When NiFe2O4 (Fd-3m) is measured, the ordered moment is 4.73 μB (for Fe, octahedral site, neutron diffraction). When NiFe2O4 (trevorite, Fd-3m) is measured, the saturation magnetisation is 0.339 T. Within r2SCAN+U+rVV10, inverse spinel nickel ferrite [No. 91] is found to have a largest local moment of 3.94 Bohr magnetons, a μ0M of 0.32 T and an E(lowest non-FM order) − E(FM) of -213 meV per magnetic atom.
Ba₆Mg₇ [No. 166] was studied in r2SCAN meta-GGA, where its largest local moment equals 0.18 Bohr magnetons, its μ0M equals 0.00 T, its abs(P(EF)) equals 0.00 % and its E(lowest non-FM order) − E(FM) equals -11 meV per magnetic atom.